First-principles data

| Formula | Symmetry | Case | Method | Remark | Result |
|---|---|---|---|---|---|
| Zr atom adsorbed on the Si/Zr-terminated (001) surface of C49 ZrSi₂ | - | bulk-terminated surface | PBEsol + transition-state theory with r²SCAN vibrations | the same calculation in r2SCAN missed its lab check on pure metals' adatoms; its lowest form is Zr on Si's site plus Si adatom; a lower path may exist; uses lower magnetic states in which it wasn't relaxed; this ideal face wouldn't be stable in equilibrium | log10 of the defect diffusion coefficient in cm²/s at 300 °C perpendicular to [100] -30.6; log10 of the mass-transfer surface diffusivity δs·Ds in cm^3/s across [100] at 100 °C, stoichiometric composition -80.0; log10 of the mass-transfer surface diffusivity δs·Ds in cm^3/s across [100] at 300 °C, stoichiometric composition -54.9; log10 of the mass-transfer surface diffusivity δs·Ds in cm^3/s across [100] at 400 °C, stoichiometric composition -48.0 |
| Al3 Zr4 | P6/mmm | Zrᵢ | r²SCAN + transition-state theory with r²SCAN vibrations | this method missed its lab check on diffusion in compounds; its lowest form is Zr on Al's site plus Al interstitial; a lower path may exist | log10(D_defect,c / cm² s⁻¹) at 300 °C -8.9 |
| adsorbed atomic Al on the Al-terminated surface of (111)-oriented C15 Al₂Lu | - | ideal bulk truncation, energetically most favorable termination | PBEsol + transition-state theory with r²SCAN vibrations | the same calculation in r2SCAN missed its lab check on pure metals' adatoms | log10 of the surface-defect hopping diffusivity in cm²/s at 300 °C -9.5; decimal logarithm of the thickness-weighted surface mass diffusivity δD in cm³/s at 100 °C in the stoichiometric crystal -32.7; decimal logarithm of the thickness-weighted surface mass diffusivity δD in cm³/s at 300 °C in the stoichiometric crystal -24.6; decimal logarithm of the thickness-weighted surface mass diffusivity δD in cm³/s at 400 °C in the stoichiometric crystal -22.3 |
| Zr3Al | Pm-3m | Zr-Al divacancy | r²SCAN + transition-state theory with r²SCAN vibrations | this method missed its lab check on diffusion in compounds; a lower path may exist | log₁₀ of the defect's own diffusivity (cm²/s, not multiplied by defect concentration) at 300 °C -18.0 |
| IrSi | Pnma | interstitial Ir | r²SCAN + transition-state theory with r²SCAN vibrations | this method missed its lab check on diffusion in compounds; the perfect crystal would probably distort at 0 K; a lower path may exist; the crystal distorts easily, so it may depend on the cell | log10 Dd ∥ a (defect diffusivity in cm²/s, T = 300 °C) -20.2 |
| Al vacancy on Al-terminated D513 Cu2Al3(0001) | - | as-cleaved surface cell kept, top atoms shifted to the lowest minimum found | PBEsol + transition-state theory with r²SCAN vibrations | the same calculation in r2SCAN missed its lab check on pure metals' adatoms; this form of the face wouldn't be stable in equilibrium | log10 of the surface-defect hopping diffusivity in cm²/s at 300 °C -6.9; decimal logarithm of the thickness-weighted surface mass diffusivity δD in cm³/s at 100 °C in the stoichiometric crystal -32.4; decimal logarithm of the thickness-weighted surface mass diffusivity δD in cm³/s at 300 °C in the stoichiometric crystal -24.1; decimal logarithm of the thickness-weighted surface mass diffusivity δD in cm³/s at 400 °C in the stoichiometric crystal -21.8 |
| Si adatom on the CrB-type ZrSi(111) surface with mixed Si/Zr termination | - | ideal bulk truncation, energetically most favorable termination | PBEsol + transition-state theory with r²SCAN vibrations | the same calculation in r2SCAN missed its lab check on pure metals' adatoms; the path runs obliquely to this direction | log10 of the defect diffusion coefficient in cm²/s at 300 °C perpendicular to [11̄0] -9.1; log10 of the mass-transfer surface diffusivity δs·Ds in cm^3/s across [11̄0] at 100 °C, stoichiometric composition -25.5; log10 of the mass-transfer surface diffusivity δs·Ds in cm^3/s across [11̄0] at 300 °C, stoichiometric composition -19.9; log10 of the mass-transfer surface diffusivity δs·Ds in cm^3/s across [11̄0] at 400 °C, stoichiometric composition -18.4 |
| Al3 Ru2 | I4/mmm | V_Al | PBEsol + transition-state theory with r²SCAN vibrations | the same calculation in r2SCAN missed its lab check on diffusion in compounds; a lower path may exist; uses lower magnetic states in which it wasn't relaxed | log10(D_defect,c / cm² s⁻¹) at 300 °C -19.0 |
| Al3V | I4/mmm | Al vacancy, D022 structure | r²SCAN + transition-state theory with r²SCAN vibrations | this method missed its lab check on diffusion in compounds; uses lower magnetic states in which it wasn't relaxed | log10 of the defect diffusivity in the basal plane in cm²/s at 300 °C -8.8 |
| the Y adatom on Al/Y-terminated D019 Al3Y(10-10) | - | ideal cut, lowest-energy termination | r²SCAN + transition-state theory with r²SCAN vibrations | this method missed its lab check on pure metals' adatoms; uses lower magnetic states in which it wasn't relaxed | decimal logarithm of the defect diffusivity in cm²/s for surface migration along [001] at 300 °C -18.4; log10(δD_s / cm³ s⁻¹) at 100 °C along [001], stoichiometric crystal -57.4; log10(δD_s / cm³ s⁻¹) at 300 °C along [001], stoichiometric crystal -40.2; log10(δD_s / cm³ s⁻¹) at 400 °C along [001], stoichiometric crystal -35.5 |
| Al1 Ir1 | Pm3̄m | Alᵢ | PBEsol + transition-state theory with r²SCAN vibrations | the same calculation in r2SCAN missed its lab check on diffusion in compounds; a lower path may exist | log₁₀ of the defect's own diffusivity (cm²/s, not multiplied by defect concentration) at 300 °C -5.5 |
| the Cu vacancy on Al-terminated θ-CuAl2(001) | - | ideal cut, lowest-energy termination | r²SCAN + transition-state theory with r²SCAN vibrations | this method missed its lab check on pure metals' adatoms; its lowest form is Al vacancy plus Al on Cu's site | log10 of the surface-defect hopping diffusivity in cm²/s at 300 °C -8.5; decimal logarithm of the thickness-weighted surface mass diffusivity δD in cm³/s at 100 °C in the stoichiometric crystal -30.2; decimal logarithm of the thickness-weighted surface mass diffusivity δD in cm³/s at 300 °C in the stoichiometric crystal -22.6; decimal logarithm of the thickness-weighted surface mass diffusivity δD in cm³/s at 400 °C in the stoichiometric crystal -20.5 |
| Al1 Hf1 | Cmcm | Hfᵢ | r²SCAN + transition-state theory with r²SCAN vibrations | this method missed its lab check on diffusion in compounds; its lowest form is Hf on Al's site plus Al interstitial | log10(D_defect,c / cm² s⁻¹) at 300 °C -14.4 |
| Si1 Y1 | Cmcm | Si_Y-V_Y pair | PBEsol + transition-state theory with r²SCAN vibrations | the same calculation in r2SCAN missed its lab check on diffusion in compounds; a lower path may exist | log10 Dd ∥ b (defect diffusivity in cm²/s, T = 300 °C) -16.4 |
| the Al vacancy on Al-terminated P21/m AuAl(001) | - | ideal cut, lowest-energy termination, cell with β = 92° | RPBE + transition-state theory with r²SCAN vibrations | the same calculation in r2SCAN missed its lab check on pure metals' adatoms; its lowest form is 2 × Al vacancy plus Al on Au's site plus Au on Al's site plus Al adatom; a lower form of the defect may exist; may depend on the cell's size; this ideal face wouldn't be stable in equilibrium | decimal logarithm of the defect diffusivity in cm²/s for surface migration along [010] at 300 °C -7.1 |
| Al3 Pd2 | P3̄m1 | V_Al | PBEsol + transition-state theory with r²SCAN vibrations | the same calculation in r2SCAN missed its lab check on diffusion in compounds | log10(D_defect,c / cm² s⁻¹) at 300 °C -9.9 |